| Compound | System | Method | Remark | Result |
|---|---|---|---|---|
| isolated ZnO(0001) slab of 10 cation planes built from the P6_3mc wurtzite phase | 2×2 cell, with 2 × (F⁻ added on the positive face and H⁺ added on the negative face) per 36 Å² cell | one-shot HSE06 on r²SCAN+rVV10 orbitals and geometries | not checked against measurements; sensitive to the arrangement of H; the k-mesh can miss a band edge | bulk-based EA of the positively polarized surface 5.62 eV; EA (bulk band edge, negative polar face) 3.14 eV |
| a free-standing (101) film of 8 cation layers cut from polar orthorhombic (Pca21) Hf0.5Zr0.5O2 | polar axis c, Hf and Zr in alternate planes, with 3 H2O taken up on each face per 37 Å² cell | r²SCAN+rVV10 | not checked against measurements; it may have no barrier to the lower form; sensitive to the arrangement of H; only metastable; the k-mesh can miss a band edge | bulk-based EA of the positively polarized surface 0.49 eV |
| freestanding (010)-oriented HfO$_2$ thin film 6 cation layers thick, cut from the ferroelectric orthorhombic Pca2_1 phase | polar axis c, with 2 NH3 taken up on each face per 26 Å² cell | one-shot HSE06 on r²SCAN+rVV10 orbitals and geometries | not checked against measurements; the lowest empty level may be a vacuum state; sensitive to the arrangement of H; the k-mesh can miss a band edge | electron affinity χ (two-surface average) 0.56 eV |